Computed values

ZnRu₂O₅ in Pmn2₁ by DFT (r2SCAN) => formation energy from the elements -1.27 eV/atom
Mg₂TiVN₄ in R-3m by DFT (r2SCAN) => formation energy from the elements -1.36 eV/atom
In2Ta2O5 in Immm by DFT (r2SCAN) => formation energy from the elements -2.17 eV/atom
YAuF₆ in P2₁/c by DFT (r2SCAN) => formation energy from the elements -2.81 eV/atom